DFT results

HSEsol predicts that Zn3STe2 [C222] (-2.25% biaxial strain in the (001) plane) has a computed direct gap E_g,dir of 1.113 eV. HSE06 hybrid DFT predicts that Ga2ZnO4 spinel has a computed direct gap E_g,dir of 4.548 eV and a hole effective mass (harmonic mean over directions) of 1.489 m_e. HSE06+D3 predicts that C22H17N [C2] (at 3 GPa) has a computed direct gap E_g,dir of 3.600 eV. LAK predicts that SnPb4Se2Te3 [Imm2] has a computed direct gap E_g,dir of 1.170 eV.